Formula; Symmetry; System; Functional; Germanium Bader net charge at a total defect charge of 0 [e]; Germanium Bader net charge at a total defect charge of -1 [e]
cubic Al₄AsSb₃; P-43m, #215; Ge_Sb defect, alloy with an ordered atomic arrangement; r2SCAN+rVV10; -2.01; -2.26